Simulation summary

Within DFT (PBEsol), V5Se4 in I4/m is found to have a mass density of 6.87 g/cm3, an energy above the convex hull of competing phases of -24 meV atom⁻¹ and a density of states at the Fermi energy of 0.70 per eV per atom.

AgGaTe2 in I-42d was studied in r2SCAN meta-GGA, where its mass density equals 5.85 g/cm3, its energy above the convex hull of competing phases equals -40 meV atom⁻¹ and its cohesive energy equals 2.90 eV atom⁻¹. In the lab, it shows a density of 6.08 g/cm³ (chalcopyrite, 298 K) and a cohesive energy of 2.81 eV per atom (heat of atomization).

Ta5Ga2Si in I4/mcm was studied in r2SCAN meta-GGA, where its mass density equals 13.70 g/cm3, its energy above the convex hull of competing phases equals 34 meV atom⁻¹, its cohesive energy equals 6.66 eV atom⁻¹ and its density of states at the Fermi energy equals 0.57 per eV per atom.

YAl2Si2 in P-3m1 was studied in r2SCAN meta-GGA, where its mass density equals 3.30 g/cm3, its energy above the convex hull of competing phases equals -12 meV atom⁻¹, its cohesive energy equals 4.54 eV atom⁻¹ and its density of states at the Fermi energy equals 0.31 per eV per atom.

Within r2SCAN meta-GGA, FeNi4Zn3 in P4/mmm is found to have a mass density of 8.75 g/cm3, an energy above the convex hull of competing phases of 17 meV atom⁻¹, a cohesive energy of 3.66 eV atom⁻¹ and a density of states at the Fermi energy of 0.43 per eV per atom.

Eu3InO in Pm-3m was studied in r2SCAN meta-GGA, where its mass density equals 7.61 g/cm3, its energy above the convex hull of competing phases equals -35 meV atom⁻¹, its cohesive energy equals 3.88 eV atom⁻¹ and its density of states at the Fermi energy equals 1.55 per eV per atom.

GaSiO3 in I41/a was studied in r2SCAN meta-GGA, where its mass density equals 3.08 g/cm3, its energy above the convex hull of competing phases equals 133 meV atom⁻¹ and its cohesive energy equals 5.59 eV atom⁻¹.

Within r2SCAN meta-GGA, Y2Ni3B6 in Cmmm is found to have a mass density of 6.03 g/cm3, an energy above the convex hull of competing phases of 8 meV atom⁻¹, a cohesive energy of 6.00 eV atom⁻¹ and a density of states at the Fermi energy of 0.32 per eV per atom.

SrAl2Sb2O7 in R32 was studied in r2SCAN meta-GGA, where its mass density equals 4.26 g/cm3, its energy above the convex hull of competing phases equals 25 meV atom⁻¹ and its cohesive energy equals 5.36 eV atom⁻¹.

SrAu2Zn3 in P6/mmm was studied in DFT (PBEsol), where its mass density equals 9.90 g/cm3, its energy above the convex hull of competing phases equals 5 meV atom⁻¹ and its density of states at the Fermi energy equals 0.43 per eV per atom.

brannerite-type ZnV2O6 in C2/m was studied in r2SCAN meta-GGA, where its mass density equals 4.36 g/cm3, its energy above the convex hull of competing phases equals 5 meV atom⁻¹ and its cohesive energy equals 5.43 eV atom⁻¹. As measured, ZnV2O6 (C2) has a density of 4350 kg/m³.

YO in Fm-3m was studied in r2SCAN meta-GGA, where its mass density equals 6.32 g/cm3, its energy above the convex hull of competing phases equals 233 meV atom⁻¹, its cohesive energy equals 6.47 eV atom⁻¹ and its density of states at the Fermi energy equals 0.39 per eV per atom.